Computed values

- oxidative attack of aqueous H<sub>2</sub>O<sub>2</sub> on the Ge–Si bond of the Ge(OSiH<sub>3</sub>)<sub>2</sub>(SiH<sub>3</sub>)-SiH<sub>3</sub> cluster used to model SiGe below its native oxide, 3 further explicit waters, etchant at 1 mol/L, multistep oxidation: ωB97M-V/C-PCM//B3LYP-D4 (remark: this method missed its lab check; the change with temperature is unreliable; ωB97M-V's barriers for Ge and SiGe are far above those from measured etch rates) log10 of the Eyring rate per bond in s⁻¹ (80 °C, 1 mol/L of etchant) -3.3